Computed values

m-ZrO2, titanium atom occupying a zirconium lattice site adjacent to the oxygen vacancy (Ti(Zr)–V(O)), charge +1, spin 1/2, on the O site with 3 Zr at a mean 2.09 Å, about C1 symmetry, nucleus: Zr with 6 O at 2.00 to 2.25 Å, 3.59 Å from the atom with the most spin
functional: PBEsol on HSE06 geometries
remark: hardly checked against measurements for such a metal; the isotropic part is numerically unsure by about 3 MHz; the isotropic part lacks core polarization
⁹¹Zr isotropic hyperfine coupling constant: 4.76 MHz

zircon-type ZrSiO4, lanthanum atom occupying a zirconium lattice site adjacent to an interstitial hydrogen atom (La(Zr)–H(i)), charge +1, spin 1/2, about C1 symmetry, nucleus: Zr with 8 O at 2.06 to 2.30 Å, 2.22 Å from the atom with the most spin
functional: r2SCAN on HSE06 geometries
remark: this charge is never the stable one; the isotropic part is numerically unsure by about 3 MHz; the isotropic part lacks core polarization; in a test radical the isotropic part was over 25% off the all-electron value
⁹¹Zr isotropic hyperfine coupling constant: 7.24 MHz

HfZrO4 (space group Pc), Ta on Hf's site next to a vacancy of O, polar orthorhombic phase, Hf and Zr in alternate (001) planes, charge -2, spin 1/2, on the O site with 1 Hf and 2 Zr at a mean 2.11 Å, about C1 symmetry, nucleus: Zr with 6 O at 2.03 to 2.31 Å, 3.06 Å from the atom with the most spin
functional: DD-PBE0 on HSE06 geometries
remark: hardly checked against measurements for such a metal; the isotropic part is numerically unsure by about 3 MHz; the isotropic part lacks core polarization
⁹¹Zr isotropic hyperfine coupling constant: -20.9 MHz